Calculated properties

Crystal; Method; Interatomic distance between the central lead atom and the nitrogen atom of the ligand [Å]; Intrinsic atomic orbital partial charge on the central lead [e]; Bader charge of the central Pb atom [e]
gaseous Pb(NMe2)4; PBE0-D3(BJ); 2.138; 1.28; 1.71